At the r²SCAN level, SmCuS₂ [No. 14] shows a distance to the next valence band of 0.00 eV.